{"compound": "the aqueous reaction Si(OH)(NH2)2(N(SiH3)2) + H2O → Si(OH)2(NH2)2 + SiH3(NHSiH3)", "system": "undissociated molecules at 1 mol/L in pure water, no explicit solvent", "method": "ωB97M-V/C-PCM//B3LYP-D4", "remark": "checked against only a few measurements", "Δ_rG(25 °C) [kJ/mol]": -41.5}
{"compound": "(113) twin boundary of C54 TiSi2 with an interstitial F atom", "system": "A = 0.72 nm² per solute, unit cell set with c > b > a", "method": "r²SCAN", "remark": "not checked against measurements; the fracture surfaces are metastable", "Rice-Wang strengthening energy per solute atom (positive = strengthening, negative = embrittling), solute in its most stable site on either fracture surface [eV]": -2.81, "change in work of separation per area, solute in the most favourable surface site on either side of the fracture [J m-2]": -0.63, "free surface segregation energy E_seg (bulk TiSi2 interstitial reference, solute in its lowest-energy site on either fracture surface, exothermic negative) [eV]": -5.39}